crystal & space group & system & method & remark & result \\
\hline
AlH(CH$_3$)$_2$ on RuAl(100), Al-terminated, precovered with acac (2.5 nm⁻²) & - & 1.61 nm² cell, acac: acetylacetonate & RPBE//rev-vdW-DF2 & the same calculation in rev-vdW-DF2 missed its lab check on clean surfaces; the clean surface's cell may differ in width & adsorption energy relative to that on the clean surface (positive = destabilized) 0.80 eV \\
indium zinc oxide (amorphous, 1 In per 2 Zn) & - & O atom (bonded to 2 In and 2 Zn; 3.51 Å from the defect) at an O vacancy holding one H (charge -1; as H on metal; the missing O was bonded to 5 Zn; nearest metals Zn at 1.8 Å, Zn at 1.9 Å, Zn at 2.1 Å, Zn at 2.2 Å and Zn at 2.3 Å) & r2SCAN & not checked against measurements; a learned potential made the glass; it may ionize in a larger cell; metals trap two of the electrons, and in HSE06 such forms are almost never as stable as charge +1; without the cell's charged background, about 0.2 eV higher per unit of positive charge; with the core hole its sign may differ & O 1s binding energy shift without final-state effects, relative to the O average in the defect-free film -0.08 eV; initial-state O 1s core-level shift (CLS) from the same atom's binding energy in the pristine structure -0.19 eV \\
amorphous indium gallium zinc oxide with an atomic ratio of In:Ga:Zn = 2:1:2 & - & In atom (bonded to 6 O at 2.04 to 2.30 Å), quenched structure 5, no defects & r2SCAN with semicore states & such values missed their lab check, which had only other elements; a learned potential made the glass & C_Q(¹¹⁵In) -145 MHz \\
hydroxylated α-Al2O3(0001), with 15.3 bridging OH per nm² & - & band of the O-H stretch of hydrogen-bonded OH bonded to two Al and Hf (2 modes per cell) at the reacting site after the step O-H* + HfBr4 → O-HfBr3* + HBr, 1.4 nm² cell & r2SCAN+rVV10 & the product may have lower forms & average bond length for the stretching mode 0.987 Å; longitudinal Cartesian force constant between the bonded atoms 38.6 eV/Å²; length of the H···O hydrogen bond 2.03 Å \\
α-GaN & - & pair made of a substitutional Fe impurity at the Ga site and a N self-interstitial (Fe$_{Ga}$–N$_{i}$), net spin moment: 4 μB for charge 0, 3 μB for charge -1 & HISS + one-dimensional multiphonon theory with HSE06 coupling & such values missed their lab check badly, and real capture can be far faster & σ$_n$(T = 300 K) for direct multiphonon capture of an electron at a defect of charge 0 3.5e-19 cm² \\
post-reactive complex for InH$_2$Cl + AlH$_3$ → InH$_3$ + AlH$_2$Cl (ligand exchange, gas phase) & - & calculated as a singlet & ωB97X-D3(BJ) & - & Mayer bond order of the extra hydrogen–aluminum bond connecting the two reactant fragments 0.57; Hirshfeld charge of the first reactant fragment 0.01 e \\
monoclinic HfO2 & P21/c & Si on Hf's site next to interstitial Cu, charge +1, atom: O with 1 Si at 1.89 Å, 1 Cu at 2.05 Å and 2 Hf at 2.19 to 2.39 Å, 1.9 Å from the defect & PBEsol ΔSCF on r2SCAN geometries & such values missed their lab check & ΔE$_B$(O 1s) relative to the same site in the perfect lattice 0.56 eV; O 1s core-level shift with respect to the site-averaged pristine bulk value 0.33 eV \\
Si$_2$H$_6$* dissociation to SiH$_3$SiH$_2$* + H* on F/Rh(111) with 11.9 F atoms/nm² & - & 1.01 nm² surface supercell & harmonic transition-state theory on rev-vdW-DF2 & this method missed its lab check on clean surfaces' barriers; the saddle has no imaginary mode on a rigid slab; may be too fast, as any rise to the separated fragments isn't counted; a reactant or product has no intact minimum & log10 γ (reaction probability per gas-phase collision with the surface, no blocking by the layer, 300 °C) 0.0 \\
interstitial H in amorphous In-Mg oxide (In:Mg = 5:1) & - & charge +1, as a hydroxyl whose O is bonded to Mg at 2.07 Å, In at 2.23 Å, In at 2.25 Å, with the next O 1.95 Å from H & r2SCAN & a learned potential made the glass; this method's wavenumbers just missed their lab check & harmonic O-H stretching frequency 3440 cm^-1; length of the O–H bond 0.982 Å; Bader charge on H 0.60 e \\
pristine (0001) face of beta-Si$_3$N$_4$ & - & band of the C-C stretch of CH3 bonded to C (mixed with the rock of CH3 bonded to C; the highest in wavenumber of 3 such; 4 modes per cell) at the reacting site after the step Hf(NEtMe)4 → Hf(NEtMe)3* + NEtMe*, 1.5 nm² supercell & r2SCAN+rVV10 & not checked against measurements; the product may have lower forms & infrared intensity per cell for polarization perpendicular to the surface 4.5 km/mol \\
CuCl surface with (110) orientation & - & reaction Cu(CH3)* → Cu vacancy + Cu(CH3)(g) at a top Cu atom (originally bonded to 3 Cl), surface unit cell of 1.60 nm² & r2SCAN+rVV10 & not checked against measurements; the whole slab distorted, so it may not be the real surface & energy required for desorption of the etch product 2.62 eV \\
dissociation of adsorbed SiFI into adsorbed SiI and F on the Si/Ti-terminated Ti$_5$Si$_3$(0001) surface & - & - & rev-vdW-DF2 & this method missed its lab check; the program warned about an electronic state; the barrier may be too low, as DFT didn't follow the whole path & activation energy from the adsorbed reactant 0.29 eV \\
m-ZrO$_2$ & - & C interstitial (C$_{i}$), spin magnetic moments of 1 and 0 μB in charge states -3 and -4, respectively, metastable in charge state -4 & HISS & one charge is never the lowest (negative U); the same atoms are lower as another defect; the host also self-traps holes; such values missed their lab check & vertical luminescence energy for valence-band hole capture, initial defect charge -4 3.40 eV \\
clean AlAs(001)-c(4×4)β & - & neutral In atom on Al's site, 1.28 nm² cell & RPBE//r2SCAN+rVV10 & r2SCAN+rVV10 missed its lab check & segregation energy from the ninth to the third atomic layer (negative if favourable) -0.24 eV; segregation energy from the ninth to the fifth atomic layer (negative if favourable) -0.05 eV; layer-9-to-layer-7 segregation energy, counting atomic layers (negative means favourable) -0.04 eV \\
alpha-quartz SiO$_2$ & - & pair made of a substitutional C impurity at the O site and the K interstitial (C$_{O}$–K$_{i}$), net spin moment: 0 μB for charge +3, 1 μB for charge +2 & HSE06 & it has rearranged away from the named sites; the same atoms are lower as another defect; the pair isn't bound at some charges; an unsure charge correction; one vibration describes it poorly; such values missed their lab check & HR factor, q = +3, starting at the q = +2 geometry 90; effective vibrational energy ħΩ of the charge +3 state along the +3/+2 configuration coordinate 19 meV; HR factor, q = +2, starting at the q = +3 geometry 59; effective vibrational energy ħΩ of the charge +2 state along the +3/+2 configuration coordinate 34 meV; full width at half maximum of the emission band at 0 K for electron capture at charge +3 0.55 eV \\
cubic AlSb & - & substitutional Cu impurity at the Al site (CuAl) & r2SCAN+rVV10 with HSE06 band edges & such peaks were too low in GaN; this method missed its lab check on levels & photoluminescence peak energy for radiative recombination of a conduction-band electron with the defect in charge state -1 0.81 eV \\
clean (10$\bar{1}$0) surface of wurtzite ZnO & - & surface Zn atom (bonded to 2 O, and to 2 Cl of the adsorbate; 1.3 Å above the adsorbate-free surface's top heavy atom) beside the adsorbed product of the step TiCl3* → TiCl2* + Cl* (earlier: TiCl4 dissociates at its bond to Cl), adsorbate coverage of 0.75 per nm² & HSE06 ΔSCF on r2SCAN+rVV10 geometries & its lab check passed, but had no case like this; the product may have lower forms & Zn 2p3/2 CLS relative to the substrate component 1.78 eV \\
the aqueous cleavage of the Ge-H bond of GeH3-H by HF with H3O⁺ & - & 3 further explicit waters, etchant at 1 mol/L, its parts already together, direct path with no adduct & LC-ωPBE-D3(BJ)/SMD//B3LYP-D4 & this method missed its lab check & Gibbs free energy of the reactant complex relative to the separated reactants at 25 °C 25.8 kJ mol⁻¹; transition-state Gibbs energy with respect to the separated reactants at 25 °C (Ge-F bond forming, Ge-H bond breaking, 3 hydrogen transfers) 137.6 kJ mol⁻¹; ΔG$_{PC}$ relative to isolated reactants (T = 25 °C) 17.1 kJ mol⁻¹ \\
gas-phase oxidative addition Rh(MeCp) + HBr → RhH(MeCp)Br & - & - & collision theory for hard spheres 5 Å across & not checked against measurements; no saddle was found, and the real rate may be far lower; needs a change of spin, so may be far slower; may be far slower at low pressure & singlet-channel upper bound on log₁₀[k$_∞$(100 °C)/(cm³ molecule⁻¹ s⁻¹)] -9.5; singlet-channel upper bound on log₁₀[k$_∞$(200 °C)/(cm³ molecule⁻¹ s⁻¹)] -9.5; singlet-channel upper bound on log₁₀[k$_∞$(300 °C)/(cm³ molecule⁻¹ s⁻¹)] -9.4; singlet-channel upper bound on log₁₀[k$_∞$(400 °C)/(cm³ molecule⁻¹ s⁻¹)] -9.4 \\
alpha-CaF$_2$ & - & substitutional Rh impurity at the Ca site (RhCa) & r2SCAN & - & Rh–Ca nearest-neighbour bond length for charge -5 2.58 Å; displacement of Rh from the lattice site in charge state -5 1.26 Å \\
indium gallium oxide (amorphous, 2 In per 1 Ga) & - & Ga atom (neighbours O at 1.83, 1.89 and 1.90 Å; H at 1.53 Å; nearest metal Ga at 2.88 Å; 1.53 Å from the defect) at interstitial H (charge -1; as H on metal; nearest metals Ga at 1.5 Å, In at 2.5 Å, Ga at 2.6 Å, Ga at 3.1 Å and In at 3.4 Å) & HSE06 on r2SCAN geometries & such values missed their lab check; a learned potential made the glass; usually not the lowest form at this charge; includes a lasting rearrangement of the glass & ⁷¹Ga quadrupolar coupling constant C_Q -29.8 MHz; EFG asymmetry parameter η 0.27 \\
InGaZnO4 & P2/m & Sn on Ga's site next to a vacancy of Ga, with its cations ordered, net spin 2 μB at charge 0 and 1 μB at charge -1 & HSE06 & one charge is never the lowest (negative U); the spin is unsure & mass-weighted displacement ΔQ between charge states 0 and -1 3.22 amu^½ Å; largest shift in atomic position between the relaxed 0 and -1 charge states 0.23 Å \\
monoclinic Al$_7$BN$_8$ & Cm & substitutional Ba impurity at the B site (BaB), atomically ordered alloy & r2SCAN & this charge state isn't settled & Ba–N nearest-neighbour bond length for charge +2 2.41 Å; displacement of Ba from the lattice site in charge state +2 0.12 Å; Ba–N nearest-neighbour bond length for charge 0 2.42 Å; displacement of Ba from the lattice site in charge state 0 0.08 Å; Ba–N nearest-neighbour bond length for charge -1 2.46 Å; displacement of Ba from the lattice site in charge state -1 0.06 Å \\
bare Ge(100), with buckled dimers (p(2×2)) & - & surface Ge atom (bonded to 3 Ge, and to N of the adsorbate; 0.4 Å below the adsorbate-free surface's top heavy atom) beside the adsorbed product of the step SiH(NMe2)3 → SiH(NMe2)2* + NMe2*, coverage 0.78 per nm² & r2SCAN on r2SCAN+rVV10 geometries & the product may have lower forms & net Bader charge of the germanium atom in the ground state 0.51 e; final-state Bader charge of Ge, including the core-hole charge 0.29 e \\
bare aluminum (111) substrate & - & gain peak (mostly the antisymmetric deformation of CH3 bonded to N; the higher in wavenumber of 2 such) in the infrared difference spectrum (after less before, reacting groups only, field normal to the surface, 20 cm-1 line width) of the step SiMe3(NMe2) → SiMe3* + NMe2*, 1.1 nm² supercell & r2SCAN+rVV10 & not checked against measurements; the product may have lower forms & per-cell gain in infrared absorption intensity, given as that of one equally tall line 2.4 km/mol \\
threefold-coordinated Si atom bonded to two Si and one O, close to the HfO$_2$/Si(001) interface & - & 0.4 Å into the Si from interface 1, the upper (001) face of Si against HfO2, total charge 0, reaction: Si-H + H′2 → Si-H′ + HH′ & r2SCAN & one path at one site in one model; the same calculation in HSE06 missed its lab check & relative energy of the initial configuration (zero: neutral passivated defect alone + gaseous H$_2$) 0.21 eV; TS energy vs. isolated neutral passivated site + H$_2$(g) 2.26 eV \\
aqueous In(OH)$_2$(H$_2$O)-AsH$_2$ + OH⁻ reaction (In–As cleavage, InAs cluster model) & - & hydrolysis in 1 M etchant with 2 extra explicit solvent waters & ωB97M-V/SMD//B3LYP-D4 & this method missed its lab check; the change with temperature is unreliable; the metal has fewer neighbors than in many solids, so may react far more easily than its film; the metal may hold too few waters; ωB97M-V's barriers on metals are below measured ones & ΔG‡ at 80 °C (maximum rise in G from the reactants or any prior minimum) 111.7 kJ mol⁻¹; log10 of the Eyring rate constant per bond (s⁻¹) at 80 °C and 1 M etchant -3.7 \\
zinc blende CdTe & F$\bar{4}$3m & substitutional Ru impurity at the Cd site (RuCd), net spin moment: 4 μB for charge 0, 3 μB for charge -1 & HISS & this method missed its lab check & ε(0/-) − E$_v$ 1.32 eV; E$_c$ − ε(0/-) 0.53 eV \\
the reaction HCHO* → HCO* + H* on Ir(100) & - & - & harmonic transition-state theory on RPBE//rev-vdW-DF2 & - & log10 of the forward rate constant in s⁻¹ at 200 °C 13.0; log10 of the forward rate constant in s⁻¹ at 300 °C 13.1; log10 of the forward rate constant in s⁻¹ at 400 °C 13.1; 300 °C reverse rate constant per site at unit coverages, log10(k/s⁻¹) 6.1; log10 of the reactive uptake coefficient per gas-surface collision at T = 300 °C -0.1 \\
single Al dopant replacing a host atom 4.6 Å under the W(100) surface & - & - & rev-vdW-DF2 & - & Al height above the topmost atoms of the clean surface -4.65 Å; Al off-centering distance 0.01 Å; r(Al–nearest W) 2.75 Å; Al Bader charge 1.37 e; largest atomic displacement in the host lattice 0.06 Å \\
amorphous indium gallium zinc oxide with an atomic ratio of In:Ga:Zn = 5:1:6 & - & O atom (bonded to 1 In and 3 Zn; 2.65 Å from the defect) at interstitial H (charge -1; as a hydroxyl; nearest metals Zn at 2.3 Å, Zn at 2.4 Å, Zn at 2.5 Å, In at 2.9 Å and Zn at 2.9 Å) & r2SCAN & not checked against measurements; a learned potential made the glass; it may ionize in a larger cell; metals trap two of the electrons, and in HSE06 such forms are almost never as stable as charge +1; includes a lasting rearrangement of the glass; without the cell's charged background, about 0.2 eV higher per unit of positive charge; with the core hole its sign may differ & O 1s binding energy shift without final-state effects, relative to the O average in the defect-free film 0.03 eV; initial-state O 1s core-level shift (CLS) from the same atom's binding energy in the pristine structure -0.10 eV \\
adsorbate-free Pt(111) surface & - & ordered monolayer of the alcohol C12H26O (R-OH → RO* + ½ H2, R = dodecyl) & rev-vdW-DF2 & this kind of calculation missed its lab check & coverage Γ of lowest E per molecule (tested at 3.75, 4.28 and 5) 3.75 molecules/nm² \\